DFT results

Cs6OBr4 in R-3c / hybrid DFT (HSE06) / calculated smallest valence-to-conduction band separation at the same k-point: 3.14 eV
cubic perovskite BZO / hybrid DFT (HSE06) / calculated smallest valence-to-conduction band separation at the same k-point: 4.98 eV / crystal density: 6.23 g/cc / energy relative to competing phases: -48 meV/atom; vs measured: smallest direct gap 5.3 eV (cubic perovskite, Γ-Γ), density 6.26 g/cm³ (cubic, theoretical (X-ray) density)